Simulation summary

According to r2SCAN+rVV10, the reaction Si-H* + SiH3(NiPr2) → Si-NiPr2* + SiH4 (ligand's swap with surface hydrogen) on (2×1) dimer reconstruction of silicon (100) bearing one chemisorbed hydrogen atom on each dimer atom (simulation cell of area 1.18 nm²) has a ZPE(TS) − ZPE(adsorbed reactants) of -0.03 eV, a zero-point energy correction to the transition-state energy relative to the separated reactants of -0.03 eV, a vibrational zero-point contribution to the adsorption energy ΔE_ads in the pre-reaction complex of 0.01 eV and a ΔE_ZPE of reaction, separated products minus separated reactants of -0.07 eV.

At the r2SCAN+rVV10 level, the reaction O-H* + Zr(OMe)4 → O-Zr(OMe)3* + MeOH (first ligand exchange) on hydroxylated monoclinic ZrO2 (-111) with a bridging OH density of 4.5 nm⁻² (simulation cell of area 1.33 nm²) shows a ZPE(TS) − ZPE(adsorbed reactants) of -0.08 eV, a zero-point energy correction to the transition-state energy relative to the separated reactants of -0.07 eV and a ΔE_ZPE of reaction, separated products minus separated reactants of -0.01 eV.

According to r2SCAN+rVV10, the reaction O-H* + TiCl4 → O-TiCl3* + HCl (first ligand exchange) on Si0.5Ge0.5(100):OH,H with OH bonded to each dimer Si and H to each dimer Ge, on alternate sides of the row (surface supercell of 1.22 nm²) (remark: one random arrangement of the alloy) has a difference in zero-point energy between the transition state and the adsorbed state of -0.15 eV, a zero-point energy correction to the transition-state energy relative to the separated reactants of -0.12 eV, a change in the pre-reaction adsorption energy on including ZPE of 0.03 eV and a ZPE contribution to the overall reaction energy, with reactants and products both at infinite separation of -0.11 eV.

At the r2SCAN+rVV10 level, the etch step (*O)3Si(OH) + HF(g) + NH3(g) → (*O)2SiF(OH) + *OH + NH3(g) (HF breaking the Si-O back bond, with NH3 as the proton's relay) on amorphous SiO2 with 4.1 OH per nm² (at a site where one Si atom starts bonded to O at 1.59, O at 1.61, O at 1.64, O at 1.65 Å, 1.45 nm² cell) (remark: one patch of a glass that a learned potential made; one site of one small amorphous model; the surface is metastable, as it has a lower form) shows a ZPVE correction to the activation barrier from the adsorbed state of -0.01 eV, a zero-point energy correction to the transition-state energy, relative to the separated reactants of 0.15 eV and a ZPE(separated products) − ZPE(separated reactants) of 0.07 eV.

At the r2SCAN+rVV10 level, the reaction N-SiH2(SiH3)* + NH3 → N-SiH2(NH2)* + SiH4 (co-reactant's ligand exchange; following N-H* + Si3H8 → N-SiH2(SiH3)* + SiH4; the grafted Si is bonded to one NH of the surface) on β-Si3N4(0001) surface with 6.0 NH2/nm² and 6.0 NH/nm² (simulation cell of area 1.50 nm²) shows a ZPE(TS) − ZPE(adsorbed reactants) of -0.03 eV, a zero-point energy correction to the transition-state energy relative to the separated reactants of 0.07 eV, a vibrational zero-point contribution to the adsorption energy ΔE_ads in the pre-reaction complex of 0.10 eV and a ΔE_ZPE of reaction, separated products minus separated reactants of -0.02 eV.

At the r2SCAN+rVV10 level, the reaction SiH2Cl* → SiHCl* + H* (decomposition of an adsorbed fragment; the group's H moves to a surface Ge atom that is bonded to its site, and its Si atom bonds to a surface Ge atom that is bonded to its site) at neighbouring atoms of two dimers in one row (Ge-SiH2Cl and Ge-Cl) on otherwise uncovered germanium (001) surface with 2×1 periodicity (surface supercell of 2.56 nm²) (remark: the reference surface relaxed to a lower form) shows a zero-point vibrational energy correction to the barrier height of -0.07 eV.